{"compound": "Al5N2AsSb2", "space_group": "Imm2", "method": "SevenNet-0 (machine-learned potential)", "B_0 [GPa]": 73}
{"compound": "Mg2Pb3S3Se2", "space_group": "R-3m", "method": "r2SCAN", "ΔH_f [eV/atom]": -0.98}